According to DFT (r2SCAN), Ge6Se7S5 in P1 (remark: doubtful: it includes the strain energy of another functional's geometry) has a formation enthalpy of -0.35 eV per atom. According to PBE+D3(BJ), a sheet of TaWS4 in Pmma (1 layer) has a formation enthalpy of -0.95 eV per atom.